First-principles data

* interstitial hydrogen close to the interface of o-Hf<sub>0.5</sub>Zr<sub>0.5</sub>O<sub>2</sub>(100) with amorphous SiO<sub>2</sub>, 4.1 Å into the orthorhombic Hf0.5Zr0.5O2 from interface 2, bonded to 1 O at charge +1, bonded to 1 Hf + 2 Zr at charge -1: HISS (remark: one site in one model; a metastable level in HSE06; the H stays a proton, with its electrons on the stack's own atoms; the same calculation in HSE06 missed its lab check) transition level above valence band of orthorhombic Hf0.5Zr0.5O2 (0/-1) 3.12 eV